Relaxed structures from a DFT study of Hf on Cd's site in CdTe (F-43m)

They can include metastable forms, forms that only their symmetry keeps from distorting, and reference structures, such as a clean host or a free molecule. Many lattices were held, and may come from another functional. Learned potentials proposed many of the starting structures, and made any amorphous part.

A supercell with the defect (107 Cd, 1 Hf and 108 Te atoms, charge +2), relaxed in r2SCAN:
216
Lattice="0 0 19.6721 0 19.6724 0 -19.6724 0 0" pbc="T T T"
Cd -13.065 0 0
Cd -6.608 0.001 0
Hf 0.002 -0.001 0.005
Cd -9.837 3.291 0
Cd -13.115 6.558 0.001
Cd -6.558 6.558 0
Cd 0 6.608 0
Cd -16.381 9.836 0
Cd -9.837 9.836 0.001
Cd -3.292 9.836 0
Cd -13.115 13.115 0
Cd -6.559 13.114 0
Cd 0 13.064 0
Cd -9.836 16.382 0
Cd -3.339 3.34 0.078
Cd -16.335 16.335 0.078
Te -18.08 1.592 1.591
Te -11.463 1.643 1.644
Te -4.945 1.635 1.634
Te -14.765 4.907 1.648
Te -8.197 4.922 1.637
Te -1.634 4.946 1.634
Te -18.028 8.209 1.644
Te -11.479 8.194 1.639
Te -4.922 8.197 1.638
Te -14.75 11.475 1.638
Te -8.194 11.478 1.638
Te -1.644 11.463 1.644
Te -18.038 14.727 1.634
Te -11.475 14.751 1.638
Te -4.908 14.764 1.648
Te -14.727 18.038 1.634
Te -8.208 18.029 1.644
Te -1.592 18.083 1.591
Cd -9.836 0 3.291
Cd -3.341 0.081 3.34
Cd -13.098 3.279 3.278
Cd -6.581 3.297 3.297
Cd -0.08 3.341 3.339
Cd -16.394 6.574 3.279
Cd -9.838 6.563 3.282
Cd -3.297 6.581 3.297
Cd -13.11 9.835 3.282
Cd -6.563 9.838 3.282
Cd 0 9.836 3.291
Cd -16.376 13.092 3.296
Cd -9.835 13.11 3.282
Cd -3.279 13.098 3.278
Cd -19.594 16.334 3.338
Cd -13.092 16.376 3.296
Cd -6.574 16.395 3.279
Cd -16.333 19.594 3.339
Te -14.764 1.647 4.908
Te -8.197 1.637 4.922
Te -1.634 1.634 4.946
Te -18.024 4.907 4.908
Te -11.476 4.917 4.918
Te -4.919 4.919 4.919
Te -14.755 8.196 4.918
Te -8.198 8.198 4.919
Te -1.637 8.197 4.923
Te -18.034 11.475 4.922
Te -11.475 11.475 4.919
Te -4.917 11.476 4.917
Te -14.754 14.754 4.918
Te -8.196 14.755 4.917
Te -1.648 14.765 4.907
Te -18.038 18.038 4.945
Te -11.475 18.035 4.922
Te -4.908 18.025 4.908
Cd -13.115 0 6.557
Cd -6.558 0 6.558
Cd 0 0 6.607
Cd -16.394 3.279 6.574
Cd -9.838 3.282 6.563
Cd -3.297 3.297 6.581
Cd -13.113 6.56 6.559
Cd -6.563 6.563 6.563
Cd 0 6.558 6.558
Cd -16.391 9.835 6.563
Cd -9.837 9.837 6.561
Cd -3.282 9.838 6.563
Cd -13.11 13.11 6.562
Cd -6.56 13.113 6.559
Cd 0 13.115 6.557
Cd -16.376 16.376 6.58
Cd -9.835 16.391 6.563
Cd -3.279 16.394 6.574
Te -18.029 1.643 8.209
Te -11.478 1.637 8.194
Te -4.922 1.637 8.197
Te -14.755 4.917 8.196
Te -8.198 4.918 8.197
Te -1.637 4.922 8.197
Te -18.034 8.194 8.194
Te -11.476 8.196 8.196
Te -4.918 8.198 8.197
Te -14.754 11.475 8.197
Te -8.196 11.476 8.196
Te -1.638 11.478 8.194
Te -18.035 14.75 8.197
Te -11.475 14.754 8.197
Te -4.917 14.755 8.196
Te -14.75 18.034 8.197
Te -8.194 18.034 8.194
Te -1.644 18.029 8.209
Cd -16.381 0 9.836
Cd -9.837 -0.001 9.836
Cd -3.291 0 9.836
Cd -13.11 3.282 9.835
Cd -6.564 3.282 9.837
Cd 0 3.291 9.836
Cd -16.39 6.563 9.835
Cd -9.837 6.561 9.836
Cd -3.282 6.564 9.837
Cd -13.112 9.837 9.836
Cd -6.561 9.837 9.836
Cd 0.001 9.837 9.836
Cd -16.391 13.11 9.837
Cd -9.836 13.112 9.836
Cd -3.282 13.11 9.834
Cd -13.11 16.39 9.837
Cd -6.563 16.391 9.835
Cd 0 16.381 9.836
Te -14.75 1.637 11.476
Te -8.194 1.638 11.478
Te -1.644 1.644 11.464
Te -18.034 4.922 11.476
Te -11.475 4.918 11.475
Te -4.918 4.918 11.476
Te -14.754 8.198 11.475
Te -8.197 8.197 11.476
Te -1.638 8.194 11.478
Te -18.034 11.478 11.479
Te -11.476 11.476 11.476
Te -4.918 11.475 11.475
Te -14.755 14.755 11.476
Te -8.197 14.754 11.475
Te -1.637 14.75 11.476
Te -18.029 18.028 11.464
Te -11.479 18.034 11.479
Te -4.922 18.035 11.475
Cd -13.115 0 13.114
Cd -6.558 0 13.114
Cd 0 0 13.064
Cd -16.376 3.297 13.092
Cd -9.835 3.282 13.108
Cd -3.279 3.28 13.098
Cd -13.11 6.563 13.109
Cd -6.56 6.56 13.112
Cd 0 6.558 13.114
Cd -16.391 9.838 13.109
Cd -9.837 9.837 13.111
Cd -3.282 9.835 13.108
Cd -13.113 13.113 13.113
Cd -6.563 13.11 13.109
Cd 0 13.115 13.114
Cd -16.394 16.394 13.099
Cd -9.838 16.39 13.109
Cd -3.297 16.376 13.091
Te -18.039 1.634 14.727
Te -11.475 1.637 14.75
Te -18.034 8.197 14.75
Te -1.637 11.475 14.75
Te -8.197 18.035 14.75
Te -1.635 18.038 14.727
Te -4.908 1.648 14.765
Te -14.754 4.918 14.753
Te -8.197 4.918 14.754
Te -1.648 4.908 14.764
Te -11.475 8.198 14.754
Te -4.918 8.196 14.754
Te -14.755 11.476 14.755
Te -8.198 11.475 14.754
Te -18.024 14.764 14.765
Te -11.476 14.755 14.755
Te -4.919 14.753 14.753
Te -14.765 18.024 14.765
Cd -16.333 0.079 16.333
Cd -19.593 3.341 16.332
Cd -0.08 16.332 16.332
Cd -3.339 19.594 16.333
Cd -9.836 0 16.381
Cd -13.092 3.297 16.375
Cd -6.574 3.28 16.393
Cd -16.375 6.581 16.375
Cd -9.836 6.564 16.39
Cd -3.279 6.574 16.393
Cd -13.11 9.838 16.391
Cd -6.564 9.835 16.39
Cd 0 9.836 16.381
Cd -16.394 13.099 16.394
Cd -9.838 13.109 16.39
Cd -3.297 13.091 16.375
Cd -13.098 16.394 16.394
Cd -6.581 16.376 16.375
Te -14.727 1.634 18.038
Te -8.209 1.644 18.028
Te -18.037 4.946 18.038
Te -11.476 4.922 18.035
Te -4.908 4.908 18.024
Te -14.75 8.197 18.035
Te -8.194 8.194 18.034
Te -1.644 8.209 18.028
Te -18.029 11.463 18.029
Te -11.478 11.478 18.035
Te -4.922 11.475 18.035
Te -1.634 14.726 18.037
Te -14.765 14.765 18.025
Te -8.197 14.75 18.035
Te -11.463 18.029 18.029
Te -4.945 18.039 18.037
Te -1.587 1.59 18.088
Te -18.085 18.083 18.082
Cd -16.333 3.34 19.593
Cd -3.342 16.33 19.591
